When tetragonal MgTiRhPt (P-42m, no. 111) is calculated with HSE06 hybrid DFT, the calculated energy gap is 0.00 eV.
We ran r2SCAN+D3(BJ)+SOC on a nanosheet of orthorhombic Bi2Sb2S3Se3 (Pmc21, no. 26) (1 ML) (remark: doubtful: this method may have relaxed the cell to another structure than the given one) and found that its calculated energy gap is 0.96 eV.